Calculated properties

zinc-blende InP (space group F-43m), Pt on In's site, charge +1, spin 1, about Cs symmetry, nucleus: P with 1 Pt at 2.32 Å and 3 In at 2.61 to 2.64 Å, 2.32 Å from the atom with the most spin; r²SCAN on HSE06 geometries (remark: the ground state is unsure; rough, as it's sensitive to the k-mesh; the isotropic part lacks core polarization); isotropic component of the phosphorus-31 hyperfine tensor 23.4 MHz; dipolar ³¹P hyperfine coupling T (A∥ = A_iso + 2T) -8.82 MHz